When the reaction O-AlMeCl* + H → O-AlMe* + HCl (ligand's removal by a hydrogen atom; following O-H* + AlMe2Cl → O-AlMeCl* + CH4; the grafted Al is bonded to one O and one OH of the surface) on α-cristobalite SiO2(101) with 4.9 single silanols per nm² (1.63 nm² cell) is calculated with HSE06-D3(BJ)//r²SCAN+rVV10 (remark: not checked against measurements), the activation barrier (from the adsorbed state) is 1.10 eV, the transition-state energy (relative to the separated reactants) is 1.06 eV, the reverse barrier (from the adsorbed products) is 0.35 eV and the overall barrier (largest rise from any state to a later one, desorption included) is 1.10 eV.
We ran HSE06-D3(BJ)//r²SCAN+rVV10 on the etch step Br2(g) → Br (held as an anion, near the surface but with no covalent bond to it) + Br (on the site's own Ge and its neighbour Ge), with the surface's Ge-Ge (the named bond) parted (the first reaction of Br2 near the Ge-Ge chain bond of (*Ge)(*GeH)2GeBr) on Ge(110) covered by 1 ML H (one per top Ge atom) (1.36 nm² cell) (remark: r2SCAN+rVV10 missed its lab check on barriers; a lower path may exist; another bond may react more easily) and found that its activation barrier (from the adsorbed state) is 0.90 eV, its transition-state energy (relative to the separated reactants) is 0.48 eV, its reverse barrier is 0.25 eV and its overall barrier (largest rise from any state to a later one) is 0.90 eV.
We ran HSE06-D3(BJ)//r²SCAN+rVV10 with a CCSD(T) cluster correction on the etch step (*N)2SiF2 + HF(g) → (*N)SiF3 + *NH (HF breaking the Si-N back bond; once the site has reacted with 1 HF) on amorphous Si3N4 with 4.3 NH2 and 4.3 NH per nm² (at the Si that starts bonded to F at 1.59, F at 1.61, N at 1.73 and N at 1.75 Å, whose 1.73 Å bond breaks, 1.16 nm² cell) (remark: r2SCAN+rVV10 missed its lab check on barriers; a proton is already shared or passed in the adsorbed state; its edge-sharing tetrahedra may be unusually reactive; one patch of a glass that a learned potential made; one site of one small amorphous model; the surface is metastable, as it has a lower form) and found that its activation barrier (from the adsorbed state) is 1.53 eV.
When the etch step (*Si)2(*SiCl)CCl + HCl(g) → (*Si)2CHCl + *SiCl2 (HCl breaking the C-Si dimer bond; C in place of the reacting Si atom) on Si(100)-(2×1), with one Cl on each dimer atom (1.18 nm² cell) is calculated with rev-vdW-DF2//r²SCAN+rVV10 (remark: r2SCAN+rVV10 missed its lab check on barriers; a lower path may exist), the activation barrier (from the adsorbed state) is 1.66 eV, the transition-state energy (relative to the separated reactants) is 1.52 eV, the reverse barrier is 2.78 eV and the overall barrier (largest rise from any state to a later one) is 1.66 eV.